First-principles data

When ordered ZnSnAs$_{0.5}$P$_{1.5}$ (C2, monoclinic) is calculated with r2SCAN meta-GGA, the B$_0$ is 71 GPa.
We ran r2SCAN+rVV10 shifted to the HSE06 gap on LiRaSb (P6$_3$/mmc, hexagonal) and found that its calculated absorption onset relative to the band gap is 0.06 eV, its direct absorption edge (α = 10 μm⁻¹) is 2.03 eV, its direct absorption coefficient at 589 nm is 14 per μm and its theoretical maximum power conversion efficiency of a 0.5 μm thick solar cell from direct absorption is 30.7 %.
We ran r2SCAN meta-GGA on Pd$_7$Pt$_2$Sr$_3$ (R-3m, rhombohedral) and found that its hyperbolic bandwidth is 0.00 eV and its average imaginary part of the interband relative permittivity (800–2500 nm) is 38.
We ran r2SCAN meta-GGA on Ge$_2$Mg$_4$PtRu (P-6m2, hexagonal) and found that its unscreened Drude plasma frequency ħω_p is 4.66 eV, its lowest bare plasma energy over all polarisations is 0.65 eV, its energy of the lowest plasmon mode is 16.09 eV, its solar absorptance of an opaque sample is 46 %, its T$_{vis}$ of a 10 nm film is 34 % and its hyperbolic bandwidth is 0.45 eV.
We ran r2SCAN meta-GGA on GdNi$_2$ (Fd-3m, cubic) and found that its first-neighbor distance r(Ni–Ni) is 2.53 angstrom and its d$_{NN}$(Gd–Ni) is 2.96 angstrom.
When In$_4$Pd$_4$Sc$_3$ (Immm, orthorhombic) is calculated with r2SCAN meta-GGA, the unscreened plasma frequency is 3.47 eV, the root-mean-square Fermi velocity is 4.66 ×10⁵ m/s, the interconnect figure of merit ρλ is 21.1 ×10⁻¹⁶ Ω m², the smallest principal plasma frequency is 2.54 eV, the maximum Drude plasma frequency is 4.36 eV and the resistivity × MFP along the best axis is 12.3 ×10⁻¹⁶ Ω m².
When GaHf$_2$Nb (P4/mmm, tetragonal) is calculated with r2SCAN meta-GGA, the CIELAB lightness L* is 75, the CIE 1976 a* coordinate is 2, the colour coordinate b* is -1 and the colour coordinate C* (CIELAB) is 3.
When BiInIr$_2$Nb$_2$ (I-42d, tetragonal) is calculated with r2SCAN meta-GGA, the V$_{zz}$ at the Nb nucleus is -3.71 ×10²¹ V/m², the electric field gradient asymmetry η at the niobium nucleus is 0.92, the absolute value of the nuclear quadrupole coupling constant of niobium is 28.7 MHz, the highest zero-field quadrupole resonance frequency of the Nb nuclei is 4.44 MHz, the V$_{zz}$ at the In nucleus is -0.99 ×10²¹ V/m² and the electric field gradient asymmetry η at the indium nucleus is 0.00.
We ran r2SCAN meta-GGA on CuMnS$_4$Zn$_2$ (I-42m, tetragonal) and found that its average volume of copper atoms by Bader partitioning is 13.5 Å³, its average volume of zinc atoms by Bader partitioning is 13.0 Å³, its average volume of manganese atoms by Bader partitioning is 13.1 Å³ and its average volume of sulfur atoms by Bader partitioning is 25.5 Å³.
We ran r2SCAN meta-GGA on COSc$_2$ (R-3m, rhombohedral) and found that its d$_{NN}$(Sc–C) is 2.25 angstrom and its d$_{NN}$(Sc–O) is 2.32 angstrom.
When ordered Mn$_3$Fe$_3$Ge$_{0.5}$Si$_{1.5}$ (R-3m, rhombohedral) is calculated with r2SCAN meta-GGA, the DOS(E$_F$) is 0.44 per eV per atom.
We ran r2SCAN+rVV10 on SrYCuTe2S (Cmcm) and found that its dE_g/dP is -54.2 meV/GPa, its calculated band gap volume deformation potential is 2.88 eV and its bulk modulus −V(∂P/∂V) is 53.2 GPa.